Computed values

Al3AsInN3 (space group P3m1)
functional: DFT-r2SCAN
volume: 14.3 Å³ per atom

Mg3S2Sn2Te3 (space group R3m)
functional: DFT-HSE06
computed band gap: 0.27 eV